DFT (r2SCAN) run on Fe4Co3Pd in I4/mmm, nickel dopant on a cobalt site (next to 4 Co and 8 Fe), 1-in-12 replacement (remark: doubtful: it relaxed to a cell whose proportions differ from the given one's by over 8%) finished: substitution energy = 0.4 eV
SevenNet-l3i5 (machine-learned potential) run on PtTa2Se6, tungsten dopant on a tantalum site in a sheet, 1-in-6 replacement finished: substitution energy = 1.6 eV
DFT (LDA) run on B5N3As2 in Cm, Sb substituting for As (site 1 of 2), 1 in 6 (remark: doubtful: it includes the strain energy of another functional's geometry) finished: substitution energy = 3.1 eV
hybrid DFT (HSE06) run on Sr4Au3Bi in I4/mmm, Ag substituting for Au (site 1 of 2), 1 in 15 finished: substitution energy = 0.8 eV
PET-OMat-S (machine-learned potential) run on Hf3ZrTiN5 in R3m, selenium dopant on a nitrogen site (site 2 of 5), 1-in-20 replacement finished: substitution energy = 5.0 eV
DFT (r2SCAN) run on Ga7P6As in R3, cadmium dopant on a gallium site (site 3 of 3), 1-in-14 replacement finished: substitution energy = 1.7 eV
MACE-MPA-0 (machine-learned potential) run on ordered Ta0.875Nb0.125N in C2, phosphorus dopant on a nitrogen site (site 4 of 4), 1-in-24 replacement finished: substitution energy = 3.0 eV
r2SCAN+rVV10 run on titanium trisulfide in P21/m, platinum dopant on a titanium site, 1-in-8 replacement finished: substitution energy = 4.7 eV